DFT-LDA run on bilayer of MoSiGeN4 (N-Ge-N-Mo-N-Si-N from the bottom) on MoSi2N4 in AbBcBbA CbBaBbC stacking, sites lettered from the bottom, anions in capitals, strained to a common lattice (remark: not checked against measurements) finished: E − E(AbBcBbA BaAcAaB) = 38.41 meV per unit cell, interlayer gap Δz between the interfacial atomic planes = 3.098 Å, Δφ (electrostatic potential in vacuum, above minus below) = 545.0 mV, interlayer C-mode frequency (rigid-layer approximation) = 7.5 cm^-1, wavenumber of the rigid-layer breathing mode = 22.9 cm^-1
r2SCAN+rVV10 run on antiparallel bilayer of MoGe2N4 in AbBcBbA CbBaBbC stacking, sites lettered from the bottom, anions in capitals (remark: not checked against measurements) finished: E − E(AbBcBbA BaAcAaB) = 48.04 meV per unit cell